Si: silicon with 4 Si added, in charge state +2, structure 7d0ed7 by PBEsol -> energy referenced to the starting point -0.79 eV